DFT results

* cubic Y2O3, O_i-H_i associate, defect charge of +1: r2SCAN Bader charge of Y (one atom 1.0 Å from the defect's centre) 2.20 e, Bader charge of O (one atom 1.6 Å from the defect's centre) -0.80 e, Bader charge of O (one atom 1.8 Å from the defect's centre) -1.44 e, Bader charge of O (one atom 2.1 Å from the defect's centre) -0.74 e, Bader charge of O (one atom 2.4 Å from the defect's centre) -1.46 e, Bader charge of O (one atom 2.6 Å from the defect's centre) -1.46 e